Calculations on cubic ordered Ta0.75Nb0.25CoGe in P-43m (uniaxial strain ∥ [110]: +1%, transverse dimensions constant) with MACE-MPA-0+D3(BJ) (machine-learned potential) yield a lowest optical-branch frequency at the BZ center (negative for an imaginary mode) of 100.3 1/cm.